Simulation summary

The (11-20) surface of Mg4SeTe3 (space group P3m1) (4.5 Å film) was studied in PBE, where its CBM depth below vacuum equals 3.08 eV.

A P atom occupying a Te lattice site (3-fold site) in a sheet of Sb₂SeTe₂ (sublattice concentration 1/14) was studied in MACE-MPA-0 (machine-learned potential), where its substitution energy E_sub equals 0.58 eV.

Within PET-OMat-S (machine-learned potential), CoAg₂Sn₂(112̄0) (space group P6̄m2) (4.4-Å-thick slab) is found to have a surface energy σ of 0.77 J m-2.

Neutral antisite Al on the Ga sublattice (site 1 of 3) in Ru₆Ga₅Al (space group Pmmm) (supercell of 24 atoms) was studied in r2SCAN, where its electronic DOS in a window of about ±0.4 eV centered on the Fermi energy equals 0.734 states/eV per atom.

Within PBE, Li₂PdO₂(0 1 0) (space group Immm) (3.8-Å-thick slab) is found to have a surface energy σ of 0.73 J m-2.

Within PET-OMAD-S (machine-learned potential), InBGa4Al6Sb12 (space group Cm) is found to have a compression modulus of 52 GPa.

Within PBE, a 2D form of Bi₂SSeTe (remark: doubtful) is found to have an IP of 5.86 eV.

Within PBE+D3(BJ), a sheet of ScSbSe2Te (space group R3m) (1 layer) (remark: doubtful) is found to have a CBM depth below vacuum of 4.97 eV.

An As atom occupying a Si lattice site in 3R-CaSi₂ (space group R3̄m) (sublattice concentration 1/32) was studied in PBEsol+D3(BJ) (remark: doubtful), where its electronic DOS in a window of about ±0.4 eV centered on the Fermi energy equals 0.262 states/eV per atom.

Within r2SCAN, Mg₂Cd₂HgTe₅ (space group C2) is found to have a hole effective mass (harmonic mean over directions) of 0.292 m_e.

Ni₂GeSi(0 1 0) (space group Pmc2₁) (5.8-Å-thick slab) was studied in PET-OMat-S (machine-learned potential), where its surface energy σ equals 1.78 J m-2.

SnGeSSe(112̄0) (space group R3m) (8.0-Å-thick slab) was studied in r2SCAN, where its surface energy σ equals 0.19 J m-2.